DFT results

1. reaction Hf(NH2)CpCl* → HfCp(NH)Cl* + H* on Hf/N-terminated HfN(100): rev-vdW-DF2 (remark: this method missed its lab check; the barrier may be too low, as DFT didn't follow the whole path) intrinsic activation energy of the surface step, from the adsorbed reactant 0.98 eV
2. IGZO in P2/m, Hf_{In}–W_{In} complex, with its cations ordered, on the In site with 6 O neighbours at a mean 2.19 Å and the In site with 6 O neighbours at a mean 2.19 Å, net spin 1 μB at charge +3 and 2 μB at charge +2, in a metastable form at charge +3: r²SCAN (remark: the pair isn't bound at some charges; such energies were too low in their lab check) vertical photoionisation energy for electron release from charge state +2 1.16 eV, vertical emission energy for radiative hole capture at charge state +2 0.63 eV
3. bare TiO2 anatase (101) surface, O atom (bonded to C, and to Ti of the surface) of intact adsorbed acetic acid, coverage 0.86 per nm²: HSE06 ΔSCF on r2SCAN+rVV10 geometries (remark: not checked against measurements) O 1s binding energy shift relative to O bonded to C in gas-phase AcOH -0.23 eV
4. reaction Al(CH3CH(CH2)CH3)Cl2* → Al(CH3CH(CH2)CH3)Cl* + Cl* on Al-terminated D023-ZrAl3(110): RPBE//rev-vdW-DF2 (remark: this method puts whole depositions too far uphill) reaction energy relative to isolated adsorbed species, without coadsorbate interactions -0.15 eV
5. amorphous Ga-Zn oxide (Ga:Zn = 5:1), O atom (bonded to 2 Ga and 1 Zn at 1.81 to 2.07 Å), defect-free, quenched sample 7: HSE06 on r2SCAN geometries (remark: such values missed their lab check; a learned potential made the glass; the sign means little, as η is near 1) C_Q(¹⁷O) -5.45 MHz
6. hydroxylated α-Al2O3(1-102), with 4.1 terminal OH and 4.1 bridging OH per nm², band of the O-H stretch of OH bonded to Al (one mode per cell) at the reacting site after the step O-H* + HfCl4 → O-HfCl3* + HCl, 1.2 nm² cell: GGA-PBEsol (remark: the product may have lower forms) bond length averaged over the stretching bonds 0.969 Å
7. AlN in P63mc, As on N's site at the threading mixed (a+c) dislocation, Burgers vector 1/3⟨11-23⟩, line along [0001], glide plane (1-100), lowest core structure found, one defect per 10.0 Å of line: r²SCAN (remark: this method missed its lab check in Si; the core shifts or is rebuilt, so it depends on the defects' spacing; may not be converged with the cell's size) binding energy to the dislocation in charge state 0 (positive = attractive) 3.57 eV, binding energy to the dislocation in charge state +2 (positive = attractive) 6.82 eV, binding energy to the dislocation in charge state +1 (positive = attractive) 4.94 eV
8. Cl-covered Si(100)-p(2×1) with all dimers doubly occupied (one Cl per dimer Si), I atom (in I3Ti; bonded to Ti; one of 3 alike) of reacted TiI4 (split into ClI3Ti (with Cl from the slab, with no bond to the surface) and I (on Si)), coverage 0.85 per nm²: r2SCAN ΔSCF on r2SCAN+rVV10 geometries (remark: not checked against measurements; other products may be lower) initial-state part of the I 3d5/2 shift (relative to I bonded to Ti in gaseous titanium tetraiodide) 0.17 eV
9. beta-Si3N4 in P63/m, Hf on Si's site next to a vacancy of N, on the N site with 3 Si neighbours at a mean 1.73 Å, net spin 0 μB at charge +1 and 1 μB at charge 0: r2SCAN + one-dimensional multiphonon theory with HSE06 coupling (remark: other routes probably dominate; such values missed their lab check badly, and real capture can be far faster) direct NMP hole capture cross section, 300 K, charge state 0 8.4e-19 cm²
10. amorphous In-Ga oxide (In:Ga = 1:1), In atom (bonded to 4 O; 2.45 Å from the defect) at interstitial H (charge +1; as a hydroxyl; nearest metals In at 2.4 Å, Ga at 2.4 Å, Ga at 2.5 Å, In at 2.6 Å and In at 3.8 Å): r²SCAN (remark: not checked against measurements; a learned potential made the glass; without the cell's charged background, about 0.2 eV higher per unit of positive charge; with the core hole its sign may differ) In 1s binding energy shift in the initial-state approximation, relative to the In mean in the pristine film 0.73 eV, defect-induced initial-state shift in the In 1s binding energy of the same atom -0.01 eV
11. 4H-silicon carbide in P63mc, substitutional vanadium on the silicon site, 4H polytype, charge -1, spin 1, on the quasi-cubic site of Si, about C3v symmetry: DD-PBE0 on HSE06 geometries combined contribution of all carbon atoms to the net spin magnetisation 0.03 electrons, combined contribution of all silicon atoms to the net spin magnetisation 0.14 electrons, combined contribution of all vanadium atoms to the net spin magnetisation 1.83 electrons
12. system of one P atom and an unsupported 1H-WS2 monolayer with one vacant S site in its upper face: transition-state theory on RPBE-D3(0) on r2SCAN+rVV10 geometries (remark: not checked against measurements; bonds of the sheet break open; new bonds form within the sheet; a lower path may be missing; the atom probably desorbs more easily than it passes; rough, by a factor of ten or more; no tunnelling) log10 k in s⁻¹ for penetration from the landing site, arrival from above, 25 °C -98.8, log10 k in s⁻¹ for penetration from the landing site, arrival from above, 400 °C -36.7
13. gaseous La(allyl)3, name: tris(allyl)lanthanum: ωB97M-V without VV10//ωB97X-D3(BJ) (remark: not checked against measurements) static isotropic electronic polarizability α_iso 24.2 Å³
14. rutile germanium dioxide, Fe_{i} defect: HSE (remark: a lower state may be missing; a further charge may be stable; this method missed its lab check) q_min (lowest stable charge state) 0.00 e
15. a-In–Ga–Zn–O with cation ratio In:Ga:Zn = 2:3:1, O atom (of those within 4 Å) whose 1s level changes most at an O vacancy holding one H (charge +1): LAK on r2SCAN geometries (remark: such values missed their lab check; a learned potential made the glass; some sites include a lasting rearrangement of the glass) mean absolute ¹⁷O NQCC (C_Q) of 24 oxygen sites 4.10 MHz, smallest absolute ¹⁷O quadrupole coupling constant C_Q among 24 sites 1.61 MHz, upper end of the range of ¹⁷O C_Q magnitudes across 24 sites 6.30 MHz, spread (1 s.d.) in the absolute value of the nuclear quadrupole coupling constant C_Q of ¹⁷O among 24 sites 1.37 MHz, mean magnitude of the ¹⁷O quadrupolar coupling constant C_Q over the 3 sites coordinated by 2 Ga and 1 Zn 4.82 MHz, mean magnitude of the ¹⁷O quadrupolar coupling constant C_Q over the 3 sites coordinated by 2 In and 1 Ga 4.82 MHz
16. hydroxylated monoclinic HfO2(-111), with 2.3 terminal OH, 2.3 bridging OH and 2.3 H2O per nm², surface O atom (bonded to 3 Hf, and to Si of the adsorbate; 1.4 Å below the adsorbate-free surface's top heavy atom) beside reacted SiCl4 (split into Cl3Si (on Hf and O) and Cl (with no bond to the surface)), coverage 0.76 per nm²: r2SCAN+rVV10 (remark: other products may be lower) shortest O–Hf bond 2.30 Å, max. O-Hf bond distance 2.32 Å, O–Si bond length to the adsorbate 1.79 Å
17. N_O defect near the interface between amorphous Al2O3 and the amorphous InGaZnO4 beneath it, 5.2 Å into the amorphous Al2O3 from interface 2, at a site bonded to 3 Al: TASK (remark: one site in one model; the glass itself may hold the carrier; a nearby site is lower; a lower state of another sort isn't counted; includes a wider rearrangement of the stack; not converged with the cell's size; an unsure charge correction; the same calculation in HSE06 missed its lab check) (+5/+4) charge transition level above the VBM of amorphous InGaZnO4 0.61 eV
18. Al1 Sc1 in Pm-3m, isolated [100] wire in vacuum, 1.52 nm in diameter,, 32 atoms per repeat, as Al16Sc16, 300 K, current along the wire: RPBE on rescaled r2SCAN geometries (remark: not checked against measurements) G_ball 7.81 G₀, area-normalized ballistic conductance 0.325 ×10¹⁵ S/m², (G_bal/A)/(G_bal/A)_bulk 0.857, σ/σ_bulk (same constant τ) 0.544, majority-spin ballistic conductance fraction G_maj/(G_maj + G_min) 51 %
19. amorphous Ga-Zn oxide (Ga:Zn = 1:2), Zn atom (bonded to 4 O at 1.91 to 2.07 Å), defect-free, quenched sample 4: HSE06 on r2SCAN geometries (remark: such values missed their lab check; a learned potential made the glass) nuclear quadrupole coupling constant C_Q of ⁶⁷Zn 32.1 MHz
20. the reaction RuCp(CO)2* → Ru(CO)2* + (Cp)* on Ru(0001): harmonic transition-state theory on RPBE//rev-vdW-DF2 (remark: a ligand is bound by another atom than usual; a much lower path may exist; DFT didn't follow the whole path) log10 of the reverse rate constant in s⁻¹ at 300 °C, per site at unit coverages 6.1
21. Hf0.5Zr0.5O2 + 6.25 at.% Y + 3.12 at.% W (cation basis), orthorhombic Pbca, antipolar, stress-free, one quasi-random Zr15Hf14Y2WO64 cell: HSE06 on r2SCAN+rVV10 geometries (remark: not checked against measurements) calculated Eg (counting any defect levels) 4.03 eV
22. C-type yttrium oxide, Ca_{Y}–N_{O} complex, charge +3, C1 symmetry: PBEsol at r2SCAN's lattice mean separation of the defect's nitrogen atom from 2 neighbouring oxygen atoms 1.370 Å
23. SiH3CH3* → SiH2CH3* + H* step on a CoSi(100) slab with Co/Si termination and 0.6 iPr-dad per nm² already adsorbed, 1.56 nm² cell, iPr-dad: 1,4-diisopropyl-1,4-diazabutadiene: harmonic transition-state theory on rev-vdW-DF2 (remark: this method missed its lab check on clean surfaces' barriers) log10 of the reverse rate constant in s⁻¹ at 300 °C, per site at unit coverages 6.8, log10 γ (reaction probability per gas-phase collision with the surface, no blocking by the layer, 300 °C) 0.0
24. F/Ag(111) with 10.4 F atoms nm⁻² adsorbed on the originally clean surface, removal of one surface atom as Ag(g), 0.86 nm² cell: RPBE//r2SCAN+rVV10 (remark: not checked against measurements; a rebuilt layer, which a real surface needn't reach; an upper bound) lowest-energy removal cost among the sites examined, any ligands taken off the surface 1.97 eV